Computed values

CsTlIBr2 [P4/mmm] / DFT (LDA) / electronic density of states near the Fermi level (within about 0.4 eV): 0.187 states/eV per atom
trigonal NiTeSe [P3m1, #156] / DFT (LDA) / electronic density of states near the Fermi level (within about 0.4 eV): 0.481 states/eV per atom
trigonal WMoAl10 [P312, #149], neutral point defect Mo(Al) (site 5 of 5), calculated in a cell of 36 atoms / DFT-PBE / electronic density of states near the Fermi level (within about 0.4 eV): 0.275 states/eV per atom
TaW [Cmmm] / LAK / electronic density of states near the Fermi level (within about 0.4 eV): 0.710 states/eV per atom
cubic Laves phase HfFe2, point defect Zr(Hf), 12.5% Zr-doped / DFT (LDA) / electronic density of states near the Fermi level (within about 0.4 eV): 0.960 states/eV per atom / spin polarisation in the vicinity of the Fermi level: -10.08 % / total magnetization of the cell: 24.53 Bohr magnetons / largest atomic spin magnetic moment: 1.724 Bohr magnetons
orthorhombic NbWMo2S8 [Pmm2, #25], neutral point defect W(Mo) (site 2 of 2), calculated in a cell of 24 atoms / GFN1-xTB (tight binding) / electronic density of states near the Fermi level (within about 0.4 eV): 0.293 states/eV per atom
cubic magnesium stannide, point defect Al(Sn), site fraction 1/8 / DFT-PBEsol / electronic density of states near the Fermi level (within about 0.4 eV): 0.181 states/eV per atom
cubic V12FeCoNi2 [Fm-3, #202] / LAK / electronic density of states near the Fermi level (within about 0.4 eV): 0.867 states/eV per atom
rhombohedral Sn2SiC [R3m, #160] / SCAN / electronic density of states near the Fermi level (within about 0.4 eV): 0.177 states/eV per atom
orthorhombic Ti2GaAl [Cmmm, #65], neutral point defect V(Al), calculated in a cell of 32 atoms / DFT-PBE / electronic density of states near the Fermi level (within about 0.4 eV): 0.878 states/eV per atom
rhombohedral HfZrWMo3 [R3m, #160], point defect Fe(Mo), site fraction 1/12 / RPBE / electronic density of states near the Fermi level (within about 0.4 eV): 0.629 states/eV per atom / spin polarisation in the vicinity of the Fermi level: 6.44 % / total magnetization of the cell: 0.852 Bohr magnetons
tetragonal Ba2IrO4 [I4/mmm, #139], neutral point defect Ba(i), calculated in a cell of 35 atoms / DFT (LDA) (remark: doubtful) / electronic density of states near the Fermi level (within about 0.4 eV): 0.310 states/eV per atom